Ga2AlP2Sb (I-4m2, No. 119) by GW (G0W0@PBEsol) => computed bandgap 1.18 eV